Calculated properties

According to HISS, AuRhS2 in R-3m (remark: without LO-TO splitting) has a top optical phonon of 458 cm-1.

According to DFT-PBEsol, MgRh2Al in P4/mmm has a density of states within about 0.2 eV of the Fermi level of 0.294 states/eV per atom, a mean Fermi velocity of 7.383 10⁵ m/s, a shear modulus (Hill average) of 93.69 GPa, a Young's modulus (Hill average) of 235.3 GPa, an elastic constant C11 of 291.1 GPa and an elastic constant C12 of 107.5 GPa.

At the DFT (LDA) level, ScHfTaO6 in P4_2nm, No. 102 (remark: doubtful: it includes the strain energy of another functional's geometry) shows an energy of formation of -3.68 eV/atom.

According to MS-PBEl, Sr2GaSn in Amm2, No. 38 has a calculated band gap of 0.00 eV.

According to DFT-HSE06, Ba2Ir2RhAuB4 in C222, No. 21 has a density of states within about 0.2 eV of the Fermi level of 0.270 states/eV per atom.

According to SevenNet-l3i5 (machine-learned potential), Lu2BiTe in R-3m has an energy of formation of -0.94 eV/atom.

At the WC level, CaAg2Ge2 in I4/mmm, No. 139 shows a density of states within about 0.2 eV of the Fermi level of 0.299 states/eV per atom.

According to DFT-PBEsol, CsPb2F5 in I4/mmm, No. 139 has a hole mass (harmonic mean over directions) of 0.832 m_e, an elastic constant C11 of 92.35 GPa, an elastic constant C12 of 40.40 GPa, an elastic constant C13 of 4.88 GPa and an elastic constant C33 of 24.07 GPa.

According to PET-MAD-S 1.6 (machine-learned potential), CaCuP in P6_3/mmc, No. 194 (remark: without LO-TO splitting) has a top optical phonon of 292 cm-1.

According to DFT-r2SCAN, MgHg4S3Te2 in I-4m2, No. 119 (remark: doubtful: the gap is so narrow that the bands may be inverted) has a mean electron mass of 0.03 m_e.

According to DFT-PBEsol, GaInAs2 in R-3m, No. 166 has a phonon-limited resistivity at 300 K of 29.9 μΩ cm.

At the MACE-MPA-0 (machine-learned potential) level, BaZn2Ge2 in Fmmm shows a volume of 22.5 Å³/atom.